1. Ca2Ag3AlSn4 (space group C222): HSE06 D(E) averaged from about 0.4 eV below to about 0.4 eV above E$_F$ 0.179 states/eV per atom
2. V$_6$PtIn (space group Pm$\bar{3}$): LDA D(E) averaged from about 0.4 eV below to about 0.4 eV above E$_F$ 1.274 states/eV per atom
3. CdIn$_2$O$_4$ (space group I4$_1$/amd), Pd replacing In (PdIn), 1 in every 8 substituted: PBEsol (remark: doubtful) substitution energy 3.46 eV
4. Cs$_2$K$_2$CdP$_2$ (space group R$\bar{3}$m): WC conduction-band effective mass 0.31 m_0
5. MgLa$_3$Al (space group Cmcm), (001) facet, slab thickness = 10.9 Å: HSE06 computed energy band gap 0.00 eV
6. CdBeZnHgTe$_4$ (space group I$\bar{4}$): WC conduction-band effective mass 0.08 m_0
7. ordered LaRuIrAs$_{1.5}$P$_{0.5}$ (space group C2): PBEsol D(E) averaged from about 0.4 eV below to about 0.4 eV above E$_F$ 0.546 states/eV per atom
8. NiFe (space group P4/nmm), (100) surface, 6.1 Å film: vdW-DF-cx (remark: doubtful: it includes the strain energy of another functional's geometry) surface formation energy 3.20 J/m^2